{"compound": "At4Ca4Cl3F", "space_group": "I-42m, #121", "method": "r2SCAN+D3(BJ)-ATM", "remark": "doubtful: the cell and its end members may not have kept one structure", "mixing energy relative to CaFAt and CaClAt in the P4/nmm structure [meV atom⁻¹]": 45.63}